DFT results

wurtzite gallium mononitride (uniaxial strain ∥ [1-100]: +2.4%) was studied in PBEsol, where its E_strained − E_unstrained equals 5.762 meV atom⁻¹ and its tension-positive uniaxial stress equals 6.915 GPa.

cubic GaPd2Zr (Fm-3m, cubic) was studied in PBEsol, where its softest optical mode frequency at q = 0 (negative if unstable) equals 76.24 cm^-1.

tetragonal Ru2VTiSi4 (P4/mmm, tetragonal) (at the lattice parameters of TiVNi2Si4) was studied in PBEsol, where its mean nearest-neighbor separation equals 2.515 Å and its ⟨d⟩ from the Ru site to its 12 NNs equals 2.582 Å.

Within HSE06, hexagonal Au4PdSr (P-6m2, hexagonal) is found to have a B0 of 102 GPa.

Within r2SCAN, orthorhombic SnNa2GeTe4 (Fmm2, orthorhombic) is found to have a V/N of 37 Å^3/atom.

tetragonal LaSr2Ba (P4/mmm, tetragonal) was studied in BLYP (remark: doubtful: it relaxed to a cell whose proportions differ from the given one's by over 8%), where its softest optical mode frequency at q = 0 (negative if unstable) equals 51.27 cm^-1.

InGa3AsSb3 (Cm) was studied in HSE06, where its V/N equals 23 Å^3/atom.

Within r2SCAN, orthorhombic Zn3Pd3Mg5Lu (Imm2, orthorhombic) is found to have a DOS near EF (about ±0.4 eV) of 0.353 states/eV per atom.

Cd2Be2STe3 (P3m1) was studied in PBEsol, where its softest optical mode frequency at q = 0 (negative if unstable) equals 19.26 cm^-1.

rhombohedral SnPb3Se4 (R-3m, rhombohedral) was studied in PET-OMAD-S (machine-learned potential), where its softest optical mode frequency at q = 0 (negative if unstable) equals 37.33 cm^-1.

Fr2GeCl4 (I4/mmm) was studied in r2SCAN, where its softest optical mode frequency at q = 0 (negative if unstable) equals -140.7 cm^-1.

monoclinic Ga2InAlSb3As (Cm, monoclinic) was studied in PBEsol, where its B0 equals 53 GPa.

Within r2SCAN+SOC, orthorhombic In2La3 (Immm, orthorhombic) ((010)-plane biaxial strain: -3.6%) is found to have a V/N of 31 Å^3/atom.

Within PBEsol, orthorhombic Ga5N4As (Imm2, orthorhombic) is found to have a calculated band gap of 0.0 eV.

Within r2SCAN, tetragonal HfCs2Cl4Br2 (I4/mmm, tetragonal) is found to have a calculated band gap of 4.1 eV.

trigonal Ni2LuP2 (P-3m1, trigonal) was studied in PBEsol, where its ab-plane electron-phonon resistivity at 300 K equals 19.43 μΩ-cm, its phonon resistivity ρph parallel to c at T = 300 K equals 24.38 μΩ-cm, its dimensionless electron–phonon coupling λel-ph equals 0.403 and its electron mean free path at 300 K equals 5.723 nm.